WRe$_2$ (P6/mmm) was studied in DFT-PBE, where its net magnetization equals 0.00 μB/atom.
Rb$_2$MnOsH$_6$ (P$\bar{3}$m1) was studied in r2SCAN+rVV10, where its E$_{form}$ equals -0.26 eV/atom.